Calculated properties

Within PBE+U, Na2BaFe4F12 [Cm, monoclinic] is found to have a ΔH_f of -2.92 eV atom⁻¹.

hcp aluminium [P63/mmc, hexagonal] was studied in DFT-r2SCAN, where its electronic DOS in a window of about ±0.2 eV centered on the Fermi energy equals 0.381 states/eV per atom and its ⟨v_F⟩ equals 15.35 10⁵ m/s.

Co5O8 [F-43m, cubic] was studied in optB88-vdW, where its magnetization M equals 0.39 μB/atom.

Fe2Co3Ni3 [P4mm, tetragonal] (+1.5% biaxial strain in the (110) plane) was studied in MACE-MPA-0 (machine-learned potential), where its average volume per atom equals 11.5 Å^3/atom.